## monoclinic CoPS(010) (P21/c, no. 14), 8.0 Å film
r2SCAN+rVV10 results
surface energy: 1.81 J/m2

## orthorhombic Ti5In6(001) (Immm, no. 71), 13.2 Å film
OFR2 results
remark: doubtful: it includes the strain energy of another functional's geometry
surface energy: 1.42 J/m2